Simulation summary

Within DFT (r2SCAN), MnFeSi4 [P4/mmm] is found to have a magnetic moment per atom of 0.15 μ_B/atom.